Simulation summary

We ran GGA-PBE on Hf<sub>2</sub>TiVO<sub>8</sub> (Cmm2, orthorhombic) (remark: doubtful: the average over energy may be far from the value at the Fermi level itself, and can even change the other way) and found that its density of states within about 0.4 eV of the Fermi level is 0.273 states/eV per atom and its spin polarisation near the Fermi level is 98.63 %.